First-principles data

compound, symmetry, functional, remark, result
TmNi2P2, "I4/mmm, tetragonal", DFT-r2SCAN, "metallic, and in good metals electrons carry most of the heat", ratio of bulk to shear moduli (K/G) 1.79; longitudinal elastic wave velocity (v_l) 5.80 km/s; shear-wave speed c_s 3.28 km/s; Debye-averaged speed of sound 3.65 km/s; Debye temperature 456 K; minimum lattice thermal conductivity κ_min 1.2 W/(m K)
Li3Y2PuTe6, "C2/m, monoclinic", r²SCAN+rVV10, -, largest sphere-integrated spin magnetic moment 4.96 Bohr magnetons